Computed values

formula  case  theory  remark  result
F-terminated Si(100)-(2×1), one F per dimer atom  etch step F2(g) → F (on a further Si) + F (on its neighbour Ge and a further Si), with the surface's Ge-Si parted (the first reaction of F2 near the Si-Ge back bond of (*Ge)2SiF2; once the site has reacted with 1 F2; Ge in place of two of the site's Si neighbours), surface area of 1.18 nm² per cell  transition-state theory on HSE06-D3(BJ)//r2SCAN+rVV10  r2SCAN+rVV10 missed its lab check on barriers; another bond may react more easily; the saddle may be that of another motion  base-10 logarithm of the forward rate per unoccupied site in s⁻¹, from the gas at 1 Torr, 25 °C 2.3; base-10 logarithm of the forward rate per unoccupied site in s⁻¹, from the gas at 1 Torr, 250 °C 2.8; base-10 logarithm of the forward rate per unoccupied site in s⁻¹, from the gas at 1 Torr, 600 °C 3.2
low-cristobalite SiO<sub>2</sub>(101) with 4.9 F per nm²  etch step F2(g) → 2 F (near the surface, with no covalent bond to it), with none of the surface's bonds parted, where F isn't free, but shares its unpaired electron with O, 2.0 Å away (the first reaction of F2 near the Si-O back bond of (*O)SiF3; once the site has reacted with 2 HF), surface area of 1.63 nm² per cell  transition-state theory on r2SCAN+rVV10  this method missed its lab check on barriers; a spin crossing wasn't calculated; another bond may react more easily; its electronic state is in doubt  base-10 logarithm of the forward rate per unoccupied site in s⁻¹, from the gas at 1 Torr, 25 °C -10.7; base-10 logarithm of the forward rate per unoccupied site in s⁻¹, from the gas at 1 Torr, 250 °C -4.8; base-10 logarithm of the forward rate per unoccupied site in s⁻¹, from the gas at 1 Torr, 600 °C -1.5; log10 of the surface reaction rate constant in s⁻¹ at 25 °C, from the adsorbed state -3.8; log10 of the surface reaction rate constant in s⁻¹ at 250 °C, from the adsorbed state 3.1